We ran r2SCAN meta-GGA on Lu2Sc2Si2C (I4/mmm) and found that its formation energy per atom is -0.83 eV/atom.
We ran r2SCAN meta-GGA on Sc6CS5 (C2/m) and found that its formation energy per atom is -1.96 eV/atom.
When Ce2Te5 (Cmcm) is calculated with r²SCAN+rVV10, the formation energy per atom is -1.32 eV/atom.
When NaF2 (Immm) is calculated with r2SCAN meta-GGA, the formation energy per atom is -1.98 eV/atom.
We ran r²SCAN+U+rVV10 on NiFe2Cl8 (C2/m) and found that its formation energy per atom is -0.98 eV/atom.
We ran r2SCAN meta-GGA on Sc3Ge2 (P4/mbm) and found that its formation energy per atom is -0.84 eV/atom.
We ran r2SCAN meta-GGA on LaYNi4Sn2 (P-6m2) and found that its formation energy per atom is -0.47 eV/atom.
We ran r2SCAN meta-GGA on Sc5HfN6 (C2/m) and found that its formation energy per atom is -2.20 eV/atom.
When YIrAsO (P4/nmm) is calculated with r2SCAN meta-GGA, the formation energy per atom is -2.01 eV/atom.
We ran r2SCAN meta-GGA on YPd5Ag2 (I4/mmm) and found that its formation energy per atom is -0.47 eV/atom.
When YNb3Se6 (P6_3/mcm) is calculated with r2SCAN meta-GGA, the formation energy per atom is -1.34 eV/atom.
When MnGaO3 (Cmcm) is calculated with r²SCAN+U, the formation energy per atom is -2.05 eV/atom.